{"compound": "MgNiPtIn", "space_group": "P4/mmm", "method": "r2SCAN meta-GGA", "formation energy per atom [eV atom⁻¹]": -0.46}
{"compound": "C48H20Cl4", "space_group": "P-1", "method": "HSE06+D3(BJ)", "remark": "doubtful: it includes the strain energy of another functional's geometry", "formation energy per atom [eV atom⁻¹]": 0.02}
{"compound": "CoRh2Te2Se2", "space_group": "Imma", "method": "GGA-PBEsol", "formation energy per atom [eV atom⁻¹]": -0.32}
{"compound": "SrMgSb", "space_group": "I4/mmm", "method": "HSE06 hybrid DFT", "remark": "doubtful: it includes the strain energy of another functional's geometry", "formation energy per atom [eV atom⁻¹]": -0.83}
{"compound": "NbCo3Ge2", "space_group": "P63/mmc", "method": "MACE-MPA-0 (machine-learned potential)", "formation energy per atom [eV atom⁻¹]": -0.32}
{"compound": "PtPdSe3S", "space_group": "P1", "method": "r2SCAN+D3(BJ)", "formation energy per atom [eV atom⁻¹]": -0.36}
{"compound": "Pt3AgIn2", "space_group": "P4/mmm", "method": "optB88-vdW", "remark": "doubtful: it includes the strain energy of another functional's geometry", "formation energy per atom [eV atom⁻¹]": -0.22}
{"compound": "La2Mn3ZnGe4", "space_group": "P-4m2", "method": "WC", "remark": "doubtful: it includes the strain energy of another functional's geometry", "formation energy per atom [eV atom⁻¹]": -0.47}